Calculated properties

ωB97M-V/SMD//B3LYP-D4 predicts that the Si-N cleavage reaction in the SiN_x wet etch by aqueous H3PO4 (model cluster Si(NH2)(OH)2-NH2) (3 further explicit waters, etchant at 1 mol/L, associative path) (remark: this method missed its lab check) has an E_elec(RC) rel. to isolated reactants of -91.8 kJ/mol, an electronic energy ΔE of the first TS (formation of the silicon-oxygen bond) with the isolated reactants as zero of -68.3 kJ/mol, a ΔE_elec of the first intermediate (adduct) vs. separated reactants of -114.5 kJ/mol, a ΔE_elec of transition state TS2 (2-fold H transfer) vs. separated reactants of -85.2 kJ/mol, a ΔE_elec of INT2 (adduct) vs. separated reactants of -159.4 kJ/mol and an E_elec(TS3, Si–N cleavage) − ΣE_elec(isolated reactants) of -107.2 kJ/mol.
PBEsol predicts that the polar Pca2₁ phase of HfO2 with 12.5 cat.% Ti (stress-free, one quasi-random Hf28Ti4O64 cell, uniform polarization reversal with oxygen crossing the cation planes, through Pbcm) (remark: not checked against measurements) has a ferroelectric switching barrier of 134.7 meV per formula unit, an end-point energy difference of the switching path (final minus initial) at fixed dopant arrangement of -0.2 meV per formula unit and a Psp (half the switching charge along c) of 69.0 μC/cm².
r²SCAN-D4//ωB97X-D3(BJ) gives the gas-phase dissociative electron attachment e⁻ + Ru(Me-amd)2 → Ru(Me-amd)⁻ + Me-amd (Me-amd: N,N'-dimethylacetamidinato) (remark: not checked against measurements) a 0 K thermochemical threshold energy of 3.78 eV.
transition-state theory on rev-vdW-DF2//r²SCAN+rVV10 predicts that the reaction AlMe2(OiPr) → AlMe(OiPr)* + Me* (AlMe2(OiPr) = isopropoxodimethylaluminium) at a full inhibitor layer of acetylacetone (enol) (bound by Hacac → C5H7O2* + ½ H2; 2.5 per nm²), less one molecule per cell, on bare Ru(0001) (1.57 nm² cell, gas at 10 Pa) (remark: not checked against measurements; with estimated vibrations) has an Arrhenius Ea of the reaction from the adsorbed state at 250 °C of 0.22 eV, a log10 k_fwd (k_fwd in s⁻¹, adsorbed reactant) at 250 °C of 10.9 and a lg of the reactive collision probability at the surface at 250 °C of 0.0.
ωB97M-V//ωB97X-D3(BJ) predicts that the gas-phase dissociation Ir(O2CH)2⁻ → Ir(O2CH) + O2CH⁻ (remark: not checked against measurements; a ground state's spin is unsure) has a D(0 K) of 3.01 eV.
r²SCAN+rVV10 predicts that monoclinic (P21/c) HfO2 with N on 3.12% of the anion sites and compensating vacancies on 1.56% of the O sites (clamped to the polar phase's (001) plane at +2% biaxial strain, in its own lowest orientation, Hf32O61N2 cell) has a Hf effective coordination number of 6.6, a mean Hf bond length of 2.124 Å, a N effective coordination number of 3.8, a mean N bond length of 2.126 Å, an O effective coordination number of 3.4 and a mean O bond length of 2.126 Å.
LAK on r²SCAN geometries predicts that an In atom (bonded to 5 O; 3.33 Å from the defect) at interstitial H (charge -1; as H on metal; nearest metals In at 1.7 Å, In at 3.0 Å, Ga at 3.2 Å, In at 3.3 Å and Zn at 3.6 Å) in low-density a-InGaZnO4 (ρ = 4.75 g/cm³) (remark: such values missed their lab check, which had only other elements; a learned potential made the glass; usually not the lowest form at this charge) has a ¹¹⁵In quadrupolar coupling constant C_Q of 221 MHz.
transition-state theory on r²SCAN-D4//ωB97M-V predicts that the gas-phase reaction Mo(OtBu)4 → Mo(OH)(OtBu)3 + Me2C=CH2 (remark: not checked against measurements; the functionals disagree widely; a ground state's spin is unsure; the program warned about an electronic state; the products need a change of spin) has a common logarithm of the unimolecular rate coefficient in the high-pressure limit (s⁻¹), 200 °C of -5.2, a common logarithm of the unimolecular rate coefficient in the high-pressure limit (s⁻¹), 300 °C of -1.8 and a common logarithm of the unimolecular rate coefficient in the high-pressure limit (s⁻¹), 400 °C of 0.5.
r²SCAN+rVV10 with HSE06 band edges gives a titanium interstitial (Ti_i) in monoclinic As2Se3 (remark: a lower state may be missing) a lowest thermodynamically stable charge state of -2 e.
ωB97M-V//ωB97X-D3(BJ) predicts that dissociative electron capture by gaseous GeHF to give GeH + F⁻ (remark: not checked against measurements) has a 0 K thermochemical threshold energy of 1.94 eV.
r²SCAN+rVV10 predicts that a C atom (in C4H10Al; bonded to 3 H and C; 3.3 Å above the adsorbate-free surface's top heavy atom) of reacted AlEt3 (split into C4H10Al (on Mo) and C2H5 (on Mo)) on clean Mo(110) surface (coverage 0.89 per nm²) (remark: other products may be lower) has a minimum C–H bond length of 1.09 Å, a largest bonded C–H distance of 1.10 Å and a bonded C–C distance of 1.53 Å.
ωB97M-V//ωB97X-D3(BJ) predicts that gaseous ReO2Br (name: bromodioxorhenium) has a Re 5d character of the vertically ionized orbital of 66 %, a Re 6s character of the vertically ionized orbital of 24 %, an O 2p character of the vertically ionized orbital of 9 % and a root-mean-square (RMS) radius of the orbital from which the electron is removed in vertical ionization of 1.3 Å.
r²SCAN gives an O atom (bonded to 3 Ga; 3.51 Å from the defect) at interstitial H (charge +1; as a hydroxyl; nearest metals Ga at 2.5 Å, Ga at 2.6 Å, Ga at 2.9 Å, Ga at 3.0 Å and Ga at 3.3 Å) in amorphous Ga2O3 (remark: not checked against measurements; a learned potential made the glass; without the cell's charged background, about 0.2 eV higher per unit of positive charge; with the core hole its sign may differ) an initial-state O 1s core-level shift (CLS) from the mean O binding energy in the defect-free film of -0.36 eV and an initial-state O 1s core-level binding energy shift relative to the same atom in the defect-free structure of 0.20 eV.
HSE06 predicts that a defect pair of a hydrogen interstitial and the gallium vacancy (H_i–V_Ga) in alpha-GaN (charge -1, spin 1/2, about C1 symmetry, nucleus: H with 1 N at 1.03 Å, part of the defect, 2.76 Å from the atom with the most spin) has an isotropic hyperfine constant a of the ¹H nucleus of 0.41 MHz, a ¹H dipolar hyperfine coupling T (A∥ = a_iso + 2T) of 3.74 MHz and a net unpaired spin inside the atomic Voronoi polyhedron of 0.005 electrons.
PBEsol gives a surface step running in the [011] direction on the (100) facet with aluminum termination of intermetallic NiAl [Pm-3m, no. 221] (unreconstructed, one layer high, from the vicinal (5 -1 1) surface with terraces 10.1 Å wide, third lowest-energy edge termination in PBEsol at midway chemical potentials, whose least coordinated atom is Al with 4 neighbours, with 1 more Al atom per period than the crystal and its terraces would have, mean over the Al atoms with 9 neighbours within 2.98 Å) a z − z_bulk (z along the outward normal of the vicinal surface) of -0.02 Å and a mean bond-length relaxation (d − d_bulk)/d_bulk of -0.1 %.
r²SCAN+rVV10 gives polar orthorhombic ZrO2 doped with 6.25% Sc (cation-site basis) with both compensating (1.56%) and uncompensated (1.56%) vacancies on the O sites (stress-free, one quasi-random Zr30Sc2O62 cell, uniform polarization reversal with the polar and spacer layers swapping roles) a mean anion–cation relative displacement of 0.551 Å and an effective charge of an anion over its travel of -2.10 e.